BaThF6 (Fm-3m)
functional: HSE
lowest Γ-point phonon frequency excluding acoustic modes (imaginary reported as negative): 33.87 1/cm

strontium zinc oxide (R-3m), +2% biaxial strain parallel to (10-10), zero out-of-plane strain
functional: r²SCAN
lowest Γ-point phonon frequency excluding acoustic modes (imaginary reported as negative): 113.3 1/cm
⟨ε_∞⟩: 3.146
zero-frequency electronic refractive index (directional average): 1.774